[r2SCAN+rVV10 shifted to the HSE06 gap] calcium tin telluride (Ca₅Sn₂Te₂) (Cmce, no. 64): refractive index in the long-wavelength limit = 3.28, ε_∞ = 10.7, RI at 589 nm = 3.76, zero-frequency electronic birefringence Δn(0) = 0.241, birefringence value (Δn) at λ = 589 nm = 0.294, lowest photon energy with direct absorption coefficient α_dir ≥ 1 μm⁻¹ = 1.43 eV
[r2SCAN+U+rVV10] cesium manganese indium chloride (CsMn₂InCl₆) (C2/c, no. 15): EFG tensor eigenvalue V_zz for Cs = 6.02 ×10²¹ V/m², asymmetry parameter of the electric field gradient at Cs = 0.65, size of the Cs NMR quadrupolar coupling C_Q = 0.499 MHz, highest zero-field quadrupole resonance frequency of the Cs nuclei = 0.102 MHz, EFG tensor eigenvalue V_zz for Mn = 3.64 ×10²¹ V/m², asymmetry parameter of the electric field gradient at Mn = 0.37
[r2SCAN meta-GGA] NiRh4Al3 (P4/mmm): theoretical bandgap = 0.0 eV
[r2SCAN shifted to the HSE06 gap] lutetium iron hydride (LuFeH₅) (Cmcm, no. 63): RI at 589 nm (along a) = 2.58, refractive index for 589 nm light polarised parallel to the b-axis = 2.62, refractive index at 589 nm for light polarized along c = 2.74
[r2SCAN meta-GGA] lithium barium chloride (LiBaCl₃) (Pm3̄m, no. 221): average volume per atom = 23 Å³/atom
[r2SCAN meta-GGA] FePdAl₂ intermetallic (P4/mmm, no. 123): EFG tensor eigenvalue V_zz for Fe = 3.50 ×10²¹ V/m², asymmetry parameter of the electric field gradient at Fe = 0.00, EFG tensor eigenvalue V_zz for Pd = -2.07 ×10²¹ V/m², asymmetry parameter of the electric field gradient at Pd = 0.00, size of the Pd NMR quadrupolar coupling C_Q = 33.1 MHz, highest zero-field quadrupole resonance frequency of the Pd nuclei = 9.92 MHz
[r2SCAN meta-GGA] Cs₂TeF₆ (P3̄m1, no. 164): average volume per atom = 20 Å³/atom
[r2SCAN meta-GGA] platinum indium silicide (Pt₂InSi₂) (C2/m, no. 12): unscreened plasma frequency = 4.90 eV, rms Fermi velocity ⟨v_F²⟩^(1/2) = 8.41 ×10⁵ m/s, interconnect figure of merit ρλ = 17.7 ×10⁻¹⁶ Ω m², minimum plasma frequency = 4.46 eV, ω_p,max = 5.36 eV, resistivity–mean free path product along the best axis = 14.9 ×10⁻¹⁶ Ω m²
[r2SCAN meta-GGA] NbV3Sn2C2 (P3m1): partial DOS of Nb 4d states at E_F per eV and Nb atom = 0.55, partial DOS of V 3d states at E_F per eV and V atom = 1.00, partial DOS of Sn 5s states at E_F per eV and Sn atom = 0.040, partial DOS of Sn 5p states at E_F per eV and Sn atom = 0.19, partial DOS of C 2p states at E_F per eV and C atom = 0.091
[r2SCAN+rVV10] CsAgPdCl6 (P312): distance between the nearest palladium and chlorine atoms = 2.33 angstrom, distance between the nearest silver and chlorine atoms = 2.71 angstrom, distance between the nearest cesium and chlorine atoms = 3.41 angstrom
[r2SCAN+rVV10 shifted to the HSE06 gap] C12H10Br2 (C2/c): lowest photon energy with direct absorption coefficient α_dir ≥ 1 μm⁻¹ = 3.74 eV, theoretical offset of the absorption onset above the band gap = 0.05 eV, lowest photon energy with direct absorption coefficient α_dir ≥ 10 μm⁻¹ = 3.78 eV, direct-transition absorption coefficient α(589 nm) = 0.00 per μm, photovoltaic efficiency limit of a 0.5 μm film from direct optical transitions = 0.4 %
[r2SCAN meta-GGA] Sc₄MgZnGa₂ intermetallic (R3̄m, no. 166): size of the Zn NMR quadrupolar coupling C_Q = 3.38 MHz, highest zero-field quadrupole resonance frequency of the Zn nuclei = 1.01 MHz, EFG tensor eigenvalue V_zz for Ga = 0.57 ×10²¹ V/m², asymmetry parameter of the electric field gradient at Ga = 0.00, size of the Ga NMR quadrupolar coupling C_Q = 2.37 MHz, highest zero-field quadrupole resonance frequency of the Ga nuclei = 1.18 MHz
[r2SCAN meta-GGA] strontium boride (Pm3̄m, no. 221): lightness (L*) = 63, a* = -4, CIELAB b* = -3, CIELAB chroma = 5
[r2SCAN+U+rVV10] Fe(HF₂)F₂ (C2/c, no. 15): number of electrons in occupied 3d states per Fe atom = 5.5, VBM-referenced center of mass of the occupied Fe 3d partial DOS = -5.00 eV, number of electrons in occupied 1s states per H atom = 0.3, VBM-referenced center of mass of the occupied H 1s partial DOS = -6.65 eV, number of electrons in occupied 2p states per F atom = 5.6, VBM-referenced center of mass of the occupied F 2p partial DOS = -2.28 eV
[r2SCAN+U] thallium cobalt protactinium oxide (TlCo₂PaO₆) (Cmcm, no. 63): mean Bader atomic volume of thallium = 35.6 Å^3, mean Bader atomic volume of cobalt = 10.9 Å^3, mean Bader atomic volume of protactinium = 15.9 Å^3, mean Bader atomic volume of oxygen = 16.8 Å^3
[r2SCAN meta-GGA] hafnium cobalt phosphide (Hf₆CoP₂) (P6̄2m, no. 189): partial DOS of Hf 5d states at E_F per eV and Hf atom = 0.65, partial DOS of Co 3d states at E_F per eV and Co atom = 0.60, partial DOS of P 3p states at E_F per eV and P atom = 0.056
[r2SCAN meta-GGA] magnesium palladium antimonide (Mg₃Pd₁₂Sb) (P4/mmm, no. 123): EFG tensor eigenvalue V_zz for Sb = 1.06 ×10²¹ V/m², asymmetry parameter of the electric field gradient at Sb = 0.00, size of the Sb NMR quadrupolar coupling C_Q = 13.9 MHz, highest zero-field quadrupole resonance frequency of the Sb nuclei = 4.17 MHz
[r2SCAN meta-GGA] Hf₃Zr₂Ga₃ intermetallic (P6₃/mcm, no. 193): absolute local spin moment on Zr including SOC = 0.22 μB, net spin moment with SOC = 1.00 μB per formula unit
[r2SCAN meta-GGA] silver gold germanide (Ag₄Au₃Ge) (Immm, no. 71): unscreened plasma frequency = 6.60 eV, rms Fermi velocity ⟨v_F²⟩^(1/2) = 9.96 ×10⁵ m/s, interconnect figure of merit ρλ = 11.7 ×10⁻¹⁶ Ω m², minimum plasma frequency = 5.72 eV, ω_p,max = 7.02 eV, resistivity–mean free path product along the best axis = 10.5 ×10⁻¹⁶ Ω m²
[r2SCAN meta-GGA] NiTeSe (Pmn2₁, no. 31): number of electrons in occupied 4p states per Se atom = 4.5, occupied Se 4p band center relative to the Fermi level = -4.23 eV
[r2SCAN meta-GGA] LiAlSnO4 (Imma): average electron effective mass = 0.38 mₑ
[r2SCAN meta-GGA] silver gold fluoride (Ag₂AuF) (R3m, no. 160): ε_2^inter(3 eV) = 6.0, ε_2^inter(5 eV) = 4.2
[r2SCAN meta-GGA] Sc₆PtZn₅ intermetallic (Cmmm, no. 65): D(E_F) with spin-orbit interaction = 0.63 per eV per atom, cohesive energy per atom with spin-orbit coupling (SOC) = 3.62 eV/atom
[r2SCAN meta-GGA] NbPd4Zn5 (P4/mmm): real part of the dielectric function at 633 nm = -8.1, imaginary part of the relative permittivity at 633 nm = 16